Calculated properties

formula	space group	functional	density [g/cc]	energy relative to the most stable decomposition products [meV per atom]	cohesive energy of the solid [eV/atom]	density of states at the Fermi level [per eV per atom]
tetragonal Ta1 Ti1 Zn1	No. 107	r2SCAN	9.95	156	4.73	0.57
tetragonal B2 Ta1 W2	No. 127	r2SCAN	16.02	126	7.65	0.45